Simulation summary

Compound  System  Method  Remark  O 1s binding energy shift in the initial-state approximation, relative to the O mean in the pristine film [eV]  O 1s BE shift (initial state only, same atom, defective minus pristine) [eV]
amorphous InGaZnO4 of low density (5.24 g/cm³)  O atom (bonded to 1 In, 1 Ga and 1 Zn; 2.57 Å from the defect) at interstitial H (charge -1; as a hydroxyl; nearest metals Zn at 2.5 Å, In at 2.7 Å, In at 2.7 Å, Zn at 3.1 Å and In at 3.3 Å)  r2SCAN  not checked against measurements; a learned potential made the glass; it may ionize in a larger cell; metals trap two of the electrons, and in HSE06 such forms are almost never as stable as charge +1; includes a lasting rearrangement of the glass; without the cell's charged background, about 0.2 eV higher per unit of positive charge; with the core hole its sign may differ  0.00  0.20